{"formula": "WMoGeSi3", "sg": "Cm", "xc": "optB88-vdW", "density of states within about 0.4 eV of the Fermi level [states/eV per atom]": 0.159}
{"formula": "poitevinite (H₂CuSO₅)", "case": "two-dimensional (2D) nanosheet, 2 layers", "xc": "SevenNet-l3i5+D3(BJ) (machine-learned potential)", "cleavage energy [J/m²]": 0.85}
{"formula": "La₃YO₆", "sg": "Cm, #8", "xc": "PBE", "computed widest gap near the Fermi level [eV]": 3.922, "computed gap between filled and empty levels [eV]": 3.922}
{"formula": "Ga2SeS", "sg": "R3m", "case": "sheet, 1 layer", "xc": "PBE+D3(BJ)", "hole mass (harmonic mean over directions) [m_e]": 3.284}
{"formula": "CrTaO4", "sg": "I41md", "xc": "PBEsol", "volume [Å³ per atom]": 10.7}
{"formula": "(110) hafnium titanate surface", "sg": "I4₁/amd, #141", "case": "9.6 Å film", "xc": "PET-MAD-S 1.6 (machine-learned potential)", "surface energy [J/m²]": 1.14}
{"formula": "TaNbN₂", "sg": "Cm, #8", "case": "neutral Ta_Nb (site 2 of 2), 24-atom cell, from the pure elements", "xc": "PBE", "defect formation energy [eV]": 0.05}
{"formula": "2H-WSSe", "case": "two-dimensional (2D) nanosheet, 2 layers", "xc": "PET-OMat-S+D3(BJ) (machine-learned potential)", "cleavage energy [J/m²]": 0.59}
{"formula": "Ga2Al3Sb5", "sg": "C2", "case": "(100) surface, 9.7 Å film", "xc": "PW91", "computed band gap [eV]": 0.54}
{"formula": "Cs2SnBr2I4", "sg": "Imm2", "case": "(110) surface, 20.6 Å film", "xc": "PBE", "surface energy [J/m²]": 0.04}
{"formula": "(001) B1 zirconium nitride surface", "case": "9.1 Å film", "xc": "PBEsol", "surface energy [J/m²]": 1.65}
{"formula": "(010) orthorhombic chromium arsenide surface", "case": "3.6 Å film", "xc": "PBE", "density of states within about 0.4 eV of the Fermi level [states/eV per atom]": 0.626, "spin polarisation near the Fermi level [%]": 31.43, "largest spin moment on one atom [μB]": 2.567}